Calculated properties

Formula, Symmetry, Case, Functional, Remark, Energy of substitution [eV]
triclinic Ge₇S₃SeTe₃, P1, "Cu-for-Ge substitution (next to 1 S and 2 Se), sublattice concentration 1/14", PET-OMat-S (machine-learned potential), doubtful, 0.1
trigonal Sn₃Ge₂Si₇, P3m1, "C-for-Si substitution (site 7 of 7), sublattice concentration 1/21", PBEsol, -, 1.2
tetragonal TaCu₂Al, P4mm, "Ga-for-Al substitution, sublattice concentration 1/8", r2SCAN, -, 0.3
Ta2W3TiC6, P4mm, "Ge substituting for C (next to 4 Ta and 2 W), 1 in 24", PET-MAD-S 1.6 (machine-learned potential), -, 4.5
tetragonal Pt₂PdZn₄, I4/mmm, "Li-for-Zn substitution, sublattice concentration 1/16", HSE06, -, -0.2
tetragonal La₂NiN₂, I4/mmm, "C-for-N substitution, sublattice concentration 1/10", r2SCAN, -, 2.8
tetragonal TaVAl₆, P4/mmm, "Ti-for-Ta substitution, sublattice concentration 1/4", HSE06, doubtful: it includes the strain energy of another functional's geometry, -0.1
trigonal HfTaSnSe₆, P3m1, "Nb-for-Ta substitution, sublattice concentration 1/4", PET-OMat-S (machine-learned potential), doubtful: it includes the strain energy of another functional's geometry, -0.1
Ba2Pd4CuSn3, P-4m2, "Sr substituting for Ba, 1 in 8", HSE06, -, 0.0
B20 RuGe, P213, "Ir substituting for Ru, 1 in 16", PET-OMat-S (machine-learned potential), -, 0.0
Y8BTe4S3, R-3m, "Se substituting for S, 1 in 6", r2SCAN, -, 0.5
rhombohedral In₃Se₄, R3̄m, "P-for-Se substitution (3-fold site), sublattice concentration 1/16", r²SCAN+D3(BJ), -, 1.4